[r2SCAN meta-GGA] amorphous InGaZnO4 (a-InGaZnO4), In atom (neighbours O at 2.12, 2.14, 2.21 and 2.31 Å; H at 1.80 Å; nearest metal In at 3.14 Å; 1.8 Å from the defect) at an O vacancy holding one H (charge -1; as H on metal; the missing O was bonded to 2 In and 2 Zn; nearest metals In at 2.0 Å, Zn at 2.0 Å, In at 2.5 Å, Zn at 2.8 Å and Ga at 3.6 Å) (remark: not checked against measurements; a learned potential made the glass; it may ionize in a larger cell; metals trap two of the electrons, and in HSE06 such forms are almost never as stable as charge +1; without the cell's charged background, about 0.2 eV higher per unit of positive charge; with the core hole its sign may differ): initial-state In 1s core-level shift (CLS) from the mean In binding energy in the defect-free film = 0.53 eV, In 1s binding energy shift in the initial-state approximation, relative to the same atom without the defect = 0.46 eV